Calculated properties

## Ge6 Hf1 Mn6 (P6/mmm)
DFT (r2SCAN) results
density: 8.59 g/cm³
formation energy with respect to competing phases: 6 meV atom⁻¹
atomisation energy per atom: 4.03 eV per atom
density of states at the Fermi energy: 0.25 per eV per atom

## Bi1 Pd6 Zn1 (1 1 2) surface (P4/mmm)
the study of adsorption in BEEF-vdW (on RPBE's structures) results
standard deviation of the oxygen adsorption energy over the BEEF-vdW ensemble: 0.24 eV
σ(E_ads) of CO from the BEEF-vdW ensemble: 0.21 eV
BEEF-vdW error estimate for the adsorption energy of O relative to that of CO: 0.33 eV

## BaPb2Cl6 (P-31m), (10-11) surface
band alignment in G0W0 (on r²SCAN's bands) results
G0W0 ionization potential of the most stable surface: 8.26 eV
electron affinity χ of the lowest-energy surface from G_0W_0: 2.44 eV

## La2 O11 Te4 (C2/c)
DFT (r2SCAN) results
self-trapped hole (STH) level above Ev: 1.57 eV
EST (hole): 0.46 eV
O-centered hole polaron level depth: 0.00 eV

## I4 Mn1 Sn1 (P2/c)
r²SCAN+U+rVV10 results
exfoliation energy normalised by in-plane area: 12.2 meV/Å²

## B7 Fe2 (Pbam)
DFT (r2SCAN) results
remark: the magnetic order is undecided
max. atomic moment: 1.25 μB
magnetisation μ0M: 0.00 T
magnitude of the spin polarization at the Fermi level: 0.00 %
min(E_non-FM) − EFM: -27 meV per magnetic atom

## Ca8Ti7SiO24 (I4/m)
hybrid DFT (HSE06) results
density: 4.08 g/cm³
formation energy with respect to competing phases: 43 meV atom⁻¹

## Pd4ZnSi (Pmc21)
DFT (r2SCAN) results
volume: 14.2 A^3/atom

## Pb15 Se16 Tl1 (Im-3m)
r²SCAN+rVV10 results
bulk modulus K: 54 GPa

## Au1 Cd3 Sr4 (Pmm2)
DFT (r2SCAN) results
shear modulus G: 10 GPa
tensile modulus: 27 GPa

## Ag1 N1 Zr3 (0 1 0) surface (Cmcm)
DFT (r2SCAN) results
WF: 3.93 eV

## Br24 H32 N7 Sb1 Te4 (P-43m)
HSE06+D3 results
formation energy per atom: -0.48 eV per atom